DFT results

Pd<sub>2</sub>InSb (010) surface (P2<sub>1</sub>/c, no. 14), film 9.4 angstroms in thickness
functional: HSE06
remark: doubtful: it includes the strain energy of another functional's geometry
surface energy σ: 0.94 J/m2